- zirconium titanium chromium sulfide Zr2TiCrS8 [P-3m1]: rev-vdW-DF2 magnetic moment per atom 0.2 μB/atom
- FeIr3 intermetallic [Pm-3m], +0.75% uniaxial deformation along [110]: r2SCAN meta-GGA magnetic moment per atom 0.0 μB/atom
- barium cobalt fluoride BaCo2F6 [P-31m]: HSE12 magnetic moment per atom 0.7 μB/atom
- gadolinium indium oxide Gd2InO2 [I4/mmm]: WC magnetic moment per atom 2.8 μB/atom
- Ba3HfMn2O9 [P3m1]: HSE06 hybrid DFT magnetic moment per atom 0.0 μB/atom
- MnPt7 [Cmmm], +1.5% biaxial strain in the (001) plane: mBEEF magnetic moment per atom 0.6 μB/atom
- barium yttrium manganese phosphide BaYMn4P4 [P4/mmm], under 6 GPa: HSE06 hybrid DFT magnetic moment per atom 1.6 μB/atom
- cesium iron fluoride Cs2FeF5 [P4/mmm], using the Rb2FeF5 cell parameters: r2SCAN meta-GGA magnetic moment per atom 0.0 μB/atom